Task: estimate the r²SCAN with broken-symmetry determinants result for neutral OV in zinc-blende SiC at a lattice strain of (+1.5, +1.5, −1)%.
Answer: singlet energy relative to the triplet 0.18 eV

Task: estimate the r²SCAN with broken-symmetry determinants result for OV⁰ in 3C-SiC with cap Sn at (+0.1, +0.1, +2)% strain.
Answer: singlet energy relative to the triplet 0.18 eV